Calculated properties

Q: What does r2SCAN+rVV10 give for one NH3 molecule in hydrogenated amorphous silicon carbonitride (SiCN:H) with 39% H (modelled as Si36N22C28H54) (at one cell's bottleneck, centred 1.88 Å from the nearest atom of the undisturbed glass, closest contact H to H 1.65 Å) (remark: not checked against measurements; the glass is a bond-switching model; a lower path may be missing)?
A: The activation energy for permeation, from the gas phase to the top of the easiest path through the glass is 0.09 eV, the migration energy Em (deepest site to the peak of the lowest-barrier path across the glass) is 1.38 eV and the ZPE correction to the permeation barrier is 0.10 eV.

Task: estimate the r2SCAN-D4/SMD//B3LYP-D4 result for the aqueous cleavage of the In-N bond of In(OH)2(H2O)-NHIn(OH)2(H2O) (a cluster model of InN) by H2O2 (keeping its O-O bond) (3 further explicit waters, etchant at 1 mol/L, a path on which the metal first binds the new group) (remark: this method missed its lab check; the metal has fewer neighbors than in many solids, so may react far more easily than its film; the metal may hold too few waters; ωB97M-V's barriers on metals are below measured ones; forms with a further bridge, which can be much lower, were left out).
Answer: ΔG‡(25 °C, largest rise from reactants or any earlier minimum) 64.3 kJ mol⁻¹ and log10(k_Eyring/s⁻¹) per bond at 25 °C with 1 mol/L etchant 1.5